DFT results

Calculations on Pt2AgCu5 in #139 with PET-OMAD-S (machine-learned potential) yield a softest optical mode frequency at q = 0 (negative if unstable) of 12.52 cm^-1.